DFT results

[r2SCAN+rVV10] α-cristobalite SiO₂(101) surface with 4.9 single silanol groups/nm², reaction O-Zr(C5H5)(NMe2)2* + NH3 → O-Zr(NH2)(NMe2)2* + CpH (co-reactant's ligand exchange; following O-H* + ZrCp(NMe2)3 → O-Zr(C5H5)(NMe2)2* + HNMe2; the grafted Zr is bonded to one O of the surface), slab area 1.63 nm² per cell: ΔZPE‡ relative to the adsorbed pre-reaction complex = -0.20 eV, zero-point vibrational energy (ZPVE) correction to the transition state energy with respect to the isolated reactants = -0.10 eV, ΔZPE of adsorption prior to reaction = 0.10 eV, ΔZPVE from isolated reactants to isolated products = -0.04 eV
[DD-RSH-CAM] polar orthorhombic HfO₂ in Pca2₁, No. 29, Pᵢ (remark: a lower state may be missing; the guest may have taken a host atom's site; this method missed its lab check): (-1/-3) defect level above the top of the valence band = 4.85 eV, (-1/-3) defect level below the bottom of the conduction band = 2.28 eV